DFT results

Calculations on Rb₃BiSe₃ (space group No. 198) with r2SCAN+rVV10 yield an E_form of -1.1 eV/atom.
With HSE, we obtain for Sr₅Sn₂N₆ (space group No. 15) an E_form of -0.4 eV/atom.
Calculations on ThTa₂O₇ (space group No. 63) with r²SCAN yield an E_form of -3.3 eV/atom.
With r²SCAN, we obtain for YMoN₂ (space group No. 62) an E_form of -1.3 eV/atom.
Calculations on Pt8Sb (space group I4/mmm) with r²SCAN yield an E_form of -0.1 eV/atom.
Calculations on fluorite-type rhodium dihydride with r²SCAN yield an E_form of 0.0 eV/atom.
With r²SCAN, we obtain for Li3Ir2Al3 (space group R3m) an E_form of -0.7 eV/atom.
Calculations on Mg2NiO3 (space group C2/m) with r2SCAN+U yield an E_form of -2.4 eV/atom.